Calculated properties

## Hf2SiAs3 (P-4m2)
r2SCAN+rVV10 results
volume per atom: 18 Å³/atom

## Li₄CuGa₂SbS₈ (P4̄2m)
PBE0 results
mass density: 3.13 g/cm³
formation energy ΔE_cp relative to the most competing phases: 21 meV atom⁻¹

## Pb₁₅Zr₁₆O₄₅(TeO₃) (P1)
r²SCAN results
mass density: 7.79 g/cm³
formation energy ΔE_cp relative to the most competing phases: 64 meV atom⁻¹
cohesive energy: 6.07 eV atom⁻¹

## Cs2HfW2TeO12 (C2/m), (101) surface
r²SCAN results
surface energy σ: 0.8 J/m2

## Al₂Te₂Se (Cmc2₁), carriers: electrons
HSE06 results
effective mass m* of electrons along the axis of smallest mass from the HSE06 hybrid functional: 0.19 m_e
maximum eigenvalue of the electron effective mass tensor at the HSE06 level: 1.34 m_e
assured m*_DOS,e (HSE06): 0.64 m_e
n-type Fermi surface complexity factor N_v*K* from HSE06: 2.5
assured electron complexity factor (HSE06): 2.3
smallest HSE06-calculated vertical energy difference between the electron band and the next band near the CB edge: 0.00 eV

## alpha-PbO2-type iridium dioxide
r²SCAN results
formation energy per atom: -0.9 eV atom⁻¹
experiment: IrO2 (P42/mnm): formation enthalpy = -241.5 kJ/mol (298 K)

## terbium zirconium boride (TbZrB₄) (P6/mmm)
r2SCAN+rVV10 results
formation energy per atom: -0.9 eV atom⁻¹

## K₆Si₂H₅S₄F (C2)
HSE06 results
calculated energy gap: 4.9 eV

## Sn₂GeS₃ (Pnma)
HSE06 results
calculated lowest direct bandgap: 1.41 eV
bandgap calculated with spin–orbit coupling (SOC): 0.99 eV

## zirconium indium carbide (Zr₃In₂C₂) (P3̄m1)
r²SCAN results
bulk modulus B_0: 122 GPa

## Y2MnIr2 (Immm)
r²SCAN results
formation energy per atom: -0.8 eV atom⁻¹

## Zr₈Ge₈Sb₂AsTe₅ (P4mm)
r²SCAN results
bulk modulus B_0: 97 GPa